Calculated properties

Crystal & Symmetry & System & Method & Remark & Defect formation enthalpy ΔH_f [eV] \\
\hline
SrVP2O8 & C2/m & neutral Sr vacancy, 48-atom cell, from the pure elements & HSE06 & doubtful: it includes the strain energy of another functional's geometry & 10.53 \\
Co1 Ge2 Ti1 & P4/nmm & neutral Ge vacancy (4-fold site), 32 atoms per supercell, pure elements as reference & PET-OMAD-S (machine-learned potential) & - & 2.73 \\
Si3 Ti13 & Pmm2 & neutral Si vacancy (site 1 of 3), 32-atom simulation cell, Si-rich chemical potentials & r2SCAN & - & 4.23 \\
Mg2 N1 Sn1 Y1 & P4/mmm & neutral antisite Sn on the Mg sublattice, 30 atoms per supercell, pure elements as reference & PET-OMat-S (machine-learned potential) & - & 1.71 \\
As3 Au1 Ni4 Y2 & P-4m2 & neutral antisite Y on the Ni sublattice (site 1 of 3), 30 atoms per supercell, pure elements as reference & r2SCAN & - & 1.15 \\
perovskite-type TbRh3B & - & neutral Rh vacancy, 35 atoms per supercell, pure elements as reference & PET-OMat-S (machine-learned potential) & - & 1.52 \\
Al5P2Sb3 & Imm2 & neutral H interstitial, 30-atom cell, from the pure elements & SevenNet-0 (machine-learned potential) & - & 0.58 \\
Br5 Pb2 Rb1 & I4/mcm & neutral interstitial F atom, 32 atoms per supercell, pure elements as reference & PET-MAD-S 1.6+D3(BJ) (machine-learned potential) & - & -1.75 \\
Al2Se5 & C2/m & neutral Al vacancy, 42-atom cell, Se-rich & r2SCAN+D3(BJ) & doubtful: the cell's symmetry or starting geometry may have kept it from a lower structure & 2.06 \\
Fe1 Si1 U1 & Pnma & neutral Fe vacancy, 24 atoms per supercell, pure elements as reference & GAM & doubtful: it includes the strain energy of another functional's geometry & 1.15 \\
As1 C2 Ti3 & P6_3/mmc & neutral interstitial As, 48 atoms per supercell, pure elements as reference & r2SCAN & - & 5.29 \\
Co1 Nb3 & Pm-3n & neutral antisite Nb on the Co sublattice, 32-atom simulation cell, Nb-rich chemical potentials & PET-MAD-S 1.6 (machine-learned potential) & - & 0.36 \\